Simulation summary

Calculations on Cu<sub>6</sub>InGe (space group P4/mmm) with r²SCAN yield a volumetric mass density of 9.03 g/cm³, a formation energy with respect to competing phases of 45 meV per atom, a cohesive energy of 3.68 eV atom⁻¹ and a density of states at the Fermi energy of 0.29 per eV per atom.
With r2SCAN+rVV10, we obtain for RbIr<sub>4</sub>GaAl<sub>2</sub>Ge (space group P4/nmm) a volumetric mass density of 11.11 g/cm³, a cohesive energy of 5.71 eV atom⁻¹ and a density of states at the Fermi energy of 0.237 per eV per atom.
With LDA, we obtain for Hf3Ir4Si4 (space group Immm) a volumetric mass density of 14.17 g/cm³, a formation energy with respect to competing phases of 68 meV per atom and a density of states at the Fermi energy of 0.44 per eV per atom.
Calculations on La5Tl3 (space group I4/mcm) with r²SCAN yield a volumetric mass density of 8.15 g/cm³, a formation energy with respect to competing phases of -30 meV per atom, a cohesive energy of 3.72 eV atom⁻¹ and a density of states at the Fermi energy of 0.72 per eV per atom.
Calculations on Ti<sub>9</sub>Ta<sub>3</sub>Pd<sub>16</sub> (space group P4/mmm) with r²SCAN yield a volumetric mass density of 10.13 g/cm³, a cohesive energy of 5.25 eV atom⁻¹ and a density of states at the Fermi energy of 0.717 per eV per atom.
With r²SCAN, we obtain for CuSb (space group P6<sub>3</sub>/mmc) a volumetric mass density of 7.99 g/cm³, a formation energy with respect to competing phases of 40 meV per atom, a cohesive energy of 3.18 eV atom⁻¹ and a density of states at the Fermi energy of 0.44 per eV per atom.
Calculations on ZrTi<sub>5</sub>O<sub>12</sub> (space group Cm) with r²SCAN yield a volumetric mass density of 4.05 g/cm³, a formation energy with respect to competing phases of 27 meV per atom and a cohesive energy of 6.88 eV atom⁻¹.
Calculations on monoclinic Cu2SiS3 (space group Cc) with r²SCAN yield a volumetric mass density of 3.99 g/cm³, a formation energy with respect to competing phases of 6 meV per atom and a cohesive energy of 4.10 eV atom⁻¹. As measured, it has a density of 3.63 g/cm³ (low-temperature).
With r²SCAN, we obtain for RaHfN2 (space group I-42d) a volumetric mass density of 8.94 g/cm³, a formation energy with respect to competing phases of 57 meV per atom and a cohesive energy of 5.76 eV atom⁻¹.
Calculations on LiMg<sub>4</sub>InO<sub>6</sub> (space group P4/nmm) with r2SCAN+rVV10 yield a volumetric mass density of 4.51 g/cm³, a formation energy with respect to competing phases of 25 meV per atom and a cohesive energy of 5.04 eV atom⁻¹.
Calculations on BaCdO (space group P4/nmm) with r²SCAN yield a volumetric mass density of 6.68 g/cm³, a formation energy with respect to competing phases of 103 meV per atom, a cohesive energy of 3.72 eV atom⁻¹ and a density of states at the Fermi energy of 0.16 per eV per atom.
Calculations on Hg<sub>8</sub>GaGe<sub>2</sub>AsTe<sub>16</sub> (space group P-4) with r2SCAN+rVV10 yield a volumetric mass density of 7.19 g/cm³, a formation energy with respect to competing phases of 27 meV per atom and a cohesive energy of 2.27 eV atom⁻¹.
With r²SCAN, we obtain for Ag<sub>2</sub>UO<sub>4</sub> (space group Cmce) a volumetric mass density of 8.33 g/cm³, a formation energy with respect to competing phases of -18 meV per atom and a cohesive energy of 5.15 eV atom⁻¹.
With r2SCAN+U, we obtain for magnesium metavanadate (space group Pbca) a volumetric mass density of 3.05 g/cm³ and a formation energy with respect to competing phases of -8 meV per atom.
With r2SCAN+U, we obtain for Mg<sub>2</sub>NiO<sub>3</sub> (space group P6<sub>3</sub>/mmc) a volumetric mass density of 4.62 g/cm³ and a formation energy with respect to competing phases of 66 meV per atom.
With r2SCAN+rVV10, we obtain for Zn3Te4 (space group C2/c) a volumetric mass density of 5.68 g/cm³, a formation energy with respect to competing phases of 79 meV per atom and a cohesive energy of 2.51 eV atom⁻¹.
With r²SCAN, we obtain for LaMgZnTaO6 (space group No. 86) a volumetric mass density of 7.14 g/cm³ and a cohesive energy of 6.21 eV atom⁻¹.
Calculations on MgHfN<sub>2</sub> (space group I4<sub>1</sub>/amd) with r²SCAN yield a volumetric mass density of 8.59 g/cm³ and a cohesive energy of 6.09 eV atom⁻¹.
With r²SCAN, we obtain for Th<sub>2</sub>TiO<sub>6</sub> (space group C2/c) a volumetric mass density of 7.96 g/cm³, a formation energy with respect to competing phases of 98 meV per atom and a cohesive energy of 7.54 eV atom⁻¹.
With r²SCAN, we obtain for Nb3Ir3Pt2 (space group P42/n) a volumetric mass density of 16.65 g/cm³, a formation energy with respect to competing phases of 70 meV per atom, a cohesive energy of 7.13 eV atom⁻¹ and a density of states at the Fermi energy of 0.54 per eV per atom.
With r²SCAN, we obtain for tungsten sulfide selenide (space group Cm) a volumetric mass density of 7.95 g/cm³, a formation energy with respect to competing phases of 0 meV per atom and a cohesive energy of 5.24 eV atom⁻¹.
With r²SCAN, we obtain for Mg<sub>2</sub>In<sub>2</sub>Sn<sub>2</sub>O<sub>9</sub> (space group P-3c1) a volumetric mass density of 6.16 g/cm³, a formation energy with respect to competing phases of 48 meV per atom and a cohesive energy of 4.80 eV atom⁻¹.
With r²SCAN, we obtain for TlCoRhO<sub>4</sub> (space group P2<sub>1</sub>/m) a volumetric mass density of 7.49 g/cm³, a formation energy with respect to competing phases of 24 meV per atom, a cohesive energy of 4.40 eV atom⁻¹ and a density of states at the Fermi energy of 0.14 per eV per atom.
With r²SCAN, we obtain for Gd<sub>2</sub>Cr<sub>3</sub>O<sub>12</sub> (space group C2/c) a volumetric mass density of 4.96 g/cm³, a formation energy with respect to competing phases of 31 meV per atom and a cohesive energy of 5.52 eV atom⁻¹.